{"compound": "α-GeSe", "space_group": "Pnma", "system": "Cr on Ge's site", "method": "HSE06", "remark": "this charge state isn't settled", "nearest-neighbor Cr-Se distance (charge state +1) [Å]": 2.50, "off-center displacement of Cr (charge state +1) [Å]": 0.79, "nearest-neighbor Cr-Se distance (charge state 0) [Å]": 2.55, "off-center displacement of Cr (charge state 0) [Å]": 0.73, "nearest-neighbor Cr-Se distance (charge state -2) [Å]": 2.58, "off-center displacement of Cr (charge state -2) [Å]": 0.94}
{"compound": "As₂Se₃", "space_group": "C2/m", "system": "Cr interstitial (Crᵢ)", "method": "HSE06", "nearest-neighbor Cr-Se distance (charge state +3) [Å]": 2.53, "nearest-neighbor Cr-Se distance (charge state +2) [Å]": 2.58, "nearest-neighbor Cr-As distance (charge state 0) [Å]": 2.46}
{"compound": "GeAsSe", "space_group": "Pnna", "system": "interstitial Cr", "method": "DD-RSH-CAM", "remark": "this charge state isn't settled", "nearest-neighbor Cr-Se distance (charge state +2) [Å]": 2.61, "nearest-neighbor Cr-Se distance (charge state +1) [Å]": 2.56, "nearest-neighbor Cr-Se distance (charge state 0) [Å]": 2.58, "nearest-neighbor Cr-Se distance (charge state -2) [Å]": 2.51}
{"compound": "2H-WSe₂", "system": "Cr substitutional on W (CrW)", "method": "HSE06", "nearest-neighbor Cr-Se distance (charge state 0) [Å]": 2.45, "off-center displacement of Cr (charge state 0) [Å]": 0.01, "nearest-neighbor Cr-Se distance (charge state -1) [Å]": 2.45, "off-center displacement of Cr (charge state -1) [Å]": 0.11}
{"compound": "2H-MoSe₂", "space_group": "P6₃/mmc", "system": "Cr substitutional on Mo (CrMo)", "method": "HSE06", "nearest-neighbor Cr-Se distance (charge state 0) [Å]": 2.47, "off-center displacement of Cr (charge state 0) [Å]": 0.01, "nearest-neighbor Cr-Se distance (charge state -1) [Å]": 2.46, "off-center displacement of Cr (charge state -1) [Å]": 0.11}